Simulation summary

We ran r²SCAN on Na3Cu3As2 (#166) and found that its shortest Cu–As bond length is 2.35 Å and its shortest Na–As bond length is 3.01 Å.
When SmOsSi3 (#107) is calculated with r²SCAN, the unscreened plasma energy of the conduction electrons is 4.30 eV, the smallest principal value of unscreened ħω_p is 3.89 eV, the position of the lowest plasmon resonance is 18.25 eV, the solar-weighted absorptance of an optically thick sample is 44 %, the visible light transmission (VLT) through a 10 nm film is 18 % and the spectral extent of optical hyperbolicity is 0.00 eV.
When KInSi2O6 (C2/c) is calculated with r²SCAN, the formation enthalpy is -2.63 eV atom⁻¹.
We ran r²SCAN on Sc4ZnS2 (Cmcm) and found that its volume-normalized absorption cross section of a small nanosphere in water (400–700 nm) is 24 μm²/μm³ and its volume-normalized absorption cross section of a small nanosphere in water (700–1350 nm) is 7.5 μm²/μm³.
We ran r²SCAN on PtAuZn2 (#25) and found that its interband ε2 at 3 eV is 8.7 and its interband ε2 at 5 eV is 5.9.
We ran r2SCAN+rVV10 on CrZrTe4 (#10) and found that its free-carrier plasma frequency is 3.10 eV, its root-mean-square Fermi velocity is 5.25 ×10⁵ m/s, its electrical resistivity times electron MFP is 28.9 ×10⁻¹⁶ Ω m², its smallest principal plasma frequency is 2.45 eV, its Drude plasma energy (maximum over directions) is 3.62 eV and its figure of merit ρλ along the optimal transport axis is 22.2 ×10⁻¹⁶ Ω m².
We ran r2SCAN+rVV10 on oxovanadium(V) phosphate (VO(PO4)) (#129) and found that its mn* parallel to the (001) plane is 2.0 mₑ and its electron mass parallel to the c-axis is 6.2 mₑ.
We ran r²SCAN on Zr3Ti2Ge3 (#193) and found that its volume-normalized absorption cross section of a small nanosphere in water (400–700 nm) is 14 μm²/μm³ and its volume-normalized absorption cross section of a small nanosphere in water (700–1350 nm) is 4.8 μm²/μm³.
We ran r2SCAN+rVV10 on AgPdTe3 (#2) and found that its shortest Pd–Te bond length is 2.65 Å and its shortest Ag–Te bond length is 2.76 Å.
When Ba5In2Al2IrO13Cl (P63/mmc) is calculated with r²SCAN, the formation enthalpy is -2.59 eV atom⁻¹.
When NaPdPu2S4 (#63) is calculated with r²SCAN, the ρλ along the worst axis is 290 ×10⁻¹⁶ Ω m² and the degree of spin polarization of the current is 92 %.
When Sr3Al2ZrO9 (#164) is calculated with r²SCAN, the shortest Al–O bond length is 1.87 Å, the shortest Zr–O bond length is 2.06 Å and the shortest Sr–O bond length is 2.72 Å.
When VMo6 (R-3m) is calculated with r²SCAN, the mean ε2 over 800–2500 nm (interband only, no Drude term) is 29.
We ran r²SCAN on disilicon dinitride oxide (Si2ON2) (#36) and found that its bulk modulus K is 136 GPa.
We ran r2SCAN+rVV10 shifted to the HSE06 gap on Tl2SnAs2Se6 (#147) and found that its long-wavelength limit of the optical refractive index n∞ is 3.15, its optical dielectric constant is 9.91, its index of refraction at 589 nm is 3.29, its birefringence in the long-wavelength limit is 0.309, its birefringence (λ = 589 nm) is 0.723 and its E_onset (direct absorption, α = 1/μm) is 1.39 eV.
When EuTmCuS3 (Cmcm) is calculated with r²SCAN, the 3p orbital population per S atom (occupied states) is 4.7 and the centre of gravity of the occupied S 3p states with respect to the top of the valence band is -4.39 eV.